Q: What does DFT (PBEsol) give for Si-alloyed polar Pca2₁ Hf0.5Zr0.5O2 with Si on 6.25% of cation sites (epitaxial constraint: polar phase (001), biaxial strain +2%, orientation of lowest energy for this phase, 1 SQS, Hf15Zr15Si2O64) (remark: not checked against measurements)?
A: The theoretical electronic band gap (counting any defect levels) is 3.99 eV.

Q: What does r²SCAN+rVV10 give for H-covered Ge(100) at 12.5 H atoms/nm², starting from the clean p(2×2) buckled-dimer surface (1.28 nm² surface cell) (remark: a rebuilt layer, which a real surface needn't reach; this method missed its lab check on level shifts)?
A: The vacuum level offset between the modified and unmodified surfaces (modified minus unmodified), referenced to the bulk-like region of the slab is -0.22 eV.

Q: What does harmonic transition-state theory on rev-vdW-DF2 give for the loss of one H atom from adsorbed NH3 to the Mo(110) surface, leaving NH2* and H*, at a C6H6 precoverage of 1.1 per nm² (surface cell area 1.75 nm²) (remark: this method missed its lab check on clean surfaces' barriers; any barrier to entering the layer is left out)?
A: The log10 of the probability of reaction per impinging gas molecule at 300 °C, provided the layer does not block it is -0.3.

Q: What does HSE06-D3//r²SCAN+rVV10 give for MeOH adsorbed on amorphous SiO2 with 4.1 F per nm² (non-dissociative adsorption, θ = 0.69 nm⁻²) (remark: not checked against measurements; one small patch, and a learned potential made the glass; the surface is metastable, as it has a lower form)?
A: The adsorption energy E_ads (negative = exothermic) is -0.39 eV.

Task: estimate the rev-vdW-DF2//r²SCAN+rVV10 result for the reaction MoCl5 → MoCl4* + Cl* at a full inhibitor layer of 3-hexyne (bound by hexyne → C6H9* + ½ H2; 3.2 per nm²), less one molecule per cell, on clean ruthenium (0001) surface (1.57 nm² supercell) (remark: not checked against measurements; an unconfirmed saddle).
Answer: ETS − E(separated reactants) -1.65 eV and shift of the transition-state energy by the inhibitor, inhibited less uninhibited surface, each at its best site 3.43 eV

Task: estimate the B3LYP-D4/C-PCM result for the second transition state in the aqueous cleavage of the Ge-Ge bond of Ge(OH)3-GeH3 (a cluster model of germanium) by water (3 further explicit waters, in pure water, associative path; at this point: Ge-Ge breaks).
Answer: Ge–Ge distance to the leaving group 3.517 Å and magnitude of the unstable-mode frequency 65 cm⁻¹

Q: What does rev-vdW-DF2 give for the Pt_Al defect 2.7 Å beneath the Al-terminated (110) surface of γ-TiAl (planes indexed using the cell with four atoms)?
A: The Pt height above the topmost atoms of the clean surface is -2.80 Å, the distance of Pt from the ideal lattice position is 0.07 Å, the r(Pt–nearest Al) is 2.69 Å, the r(Pt–nearest Ti) is 2.83 Å, the net charge on platinum (Bader partitioning) is -2.63 e and the maximal displacement magnitude among host atoms is 0.08 Å.

Task: estimate the rev-vdW-DF2 result for an adlayer of CH3O on Al/Rh-terminated RhAl(110) (1.01 nm² cell).
Answer: Φ(θ = 1.0 nm⁻²) 4.43 eV, mean Bader partial charge summed over each adsorbate, at 1.0 adsorbates per square nanometer -0.84 e, Φ(θ = 2.0 nm⁻²) 3.93 eV, mean Bader partial charge summed over each adsorbate, at 2.0 adsorbates per square nanometer -0.84 e, Φ(θ = 4.0 nm⁻²) 3.14 eV and mean Bader partial charge summed over each adsorbate, at 4.0 adsorbates per square nanometer -0.85 e